Simulation summary

Y5NiPb3 [P63/mcm] / r²SCAN / cell volume per atom: 27.0 Å^3/atom
C15H10ClN3O5 [P-1] / r2SCAN+rVV10 / avg. Bader vol. (C): 9.4 Å3 / avg. Bader vol. (H): 5.6 Å3 / avg. Bader vol. (O): 15.6 Å3 / avg. Bader vol. (N): 11.6 Å3 / avg. Bader vol. (Cl): 28.5 Å3
TiPt2Zn [I4/mmm] / r²SCAN / worst-axis ρ0λ: 58.3 ×10⁻¹⁶ Ω m²
K4(H2P2O7)2·H2O [C2/c] / r2SCAN shifted to the HSE06 gap / long-wavelength index of refraction: 1.50 / optical dielectric constant: 2.24 / refractive index at 589 nm: 1.51 / birefringence in the long-wavelength limit: 0.027 / optical anisotropy Δn (589 nm): 0.027 / Abbe value: 85
CuPdS2 [Pmna] / r²SCAN / interband imaginary permittivity ε″ at 3 eV: 9.6 / interband imaginary permittivity ε″ at 5 eV: 6.5
Ba2Sr4As3O2 [I4/mmm] / r2SCAN+rVV10 / electron occupation of the 2p subshell per oxygen atom: 5.4 / centroid of the occupied O 2p PDOS (EF = 0): -2.23 eV
ZnAl2GeN4 [I-42m] / r²SCAN / effective mass of electrons: 0.28 m_0
BaNiGa [P213] / r²SCAN / electric field gradient Vzz at Ba: -2.49 ×10²¹ V/m² / asymmetry parameter η of the Ba EFG tensor: 0.00 / Ba quadrupolar coupling constant CQ (absolute value): 14.2 MHz / highest-frequency Ba NQR line: 7.11 MHz / electric field gradient Vzz at Ni: 3.43 ×10²¹ V/m² / asymmetry parameter η of the Ni EFG tensor: 0.00
InNpSnCl6 [P-31c] / r2SCAN+U / shortest Np–Cl bond length: 2.77 angstrom / shortest Sn–Cl bond length: 2.84 angstrom / shortest In–Cl bond length: 3.20 angstrom
YbRuIrGe2 [I-4m2] / r²SCAN / reflectance at 450 nm: 41 % / reflectance at 550 nm: 46 % / reflectance at 633 nm: 47 % / reflectance at 650 nm: 47 %
YRu4Si2 [P42/mnm] / r²SCAN / interband imaginary permittivity ε″ at 3 eV: 19 / interband imaginary permittivity ε″ at 5 eV: 7.2
Sc4CoAl3 [P4/mmm] / r²SCAN / B0: 85 GPa
CaSiO3 [C2/m] / r²SCAN / shortest Si–O bond length: 1.59 angstrom / shortest Ca–O bond length: 2.29 angstrom
Cs2TlYBr6 [P21/c] / r2SCAN+rVV10 / energy above hull (E_hull): 22 meV atom⁻¹ / crystal binding energy relative to isolated atoms: 3.62 eV atom⁻¹ / volumetric mass density: 4.40 g/cm3 / SOC-corrected formation energy: -1.887 eV atom⁻¹
Y4BiPSe2 [P2/m] / r2SCAN+rVV10 / B0: 78 GPa
MgCrPd6 [P4/mmm] / r²SCAN / shortest Cr–Pd bond length: 2.74 angstrom / distance between nearest palladium atoms: 2.74 angstrom / shortest Mg–Pd bond length: 2.76 angstrom
CdC7H2O6·3H2O [P1] / r²SCAN / shortest H–O bond length: 0.97 angstrom / shortest H–C bond length: 1.08 angstrom / shortest C–O bond length: 1.24 angstrom / shortest Cd–O bond length: 2.26 angstrom
Ba3Zn2Al4 [C2/m] / r²SCAN / shortest Zn–Al bond length: 2.57 angstrom / shortest Ba–Zn bond length: 3.47 angstrom / shortest Ba–Al bond length: 3.52 angstrom
K3GaF6 [R-3] / r²SCAN / avg. Bader vol. (K): 19.6 Å3 / avg. Bader vol. (Ga): 6.4 Å3 / avg. Bader vol. (F): 16.1 Å3
SrCrF5 [C2/c] / r2SCAN+U shifted to the HSE06 gap / c-axis refractive index at 589 nm: 1.45 / refractive index along the b axis at 589 nm: 1.46 / refractive index at 589 nm normal to the bc plane: 1.48
Cu2AuGa [P4/mmm] / r²SCAN / free-carrier plasma energy without interband screening: 8.63 eV / lowest unscreened intraband plasma energy over electric-field directions: 8.24 eV / energy of the lowest-lying plasmon: 13.37 eV / Q_LSP (−ε′/ε″) at 633 nm: 0.91 / solar absorptivity of the opaque material: 23 % / daylight transmission at 10 nm thickness: 31 %
Rb2Cd2TeO6 [C2/m] / HSE / calculated band gap Eg: 3.31 eV
K2BaRuO4 [I-4m2] / HSE / calculated smallest direct band-gap energy Eg,dir: 1.59 eV
Cr4AuGaC2 [P-6m2] / r²SCAN / reflectance at 450 nm: 43 % / reflectance at 550 nm: 49 % / reflectance at 633 nm: 57 % / reflectance at 650 nm: 58 %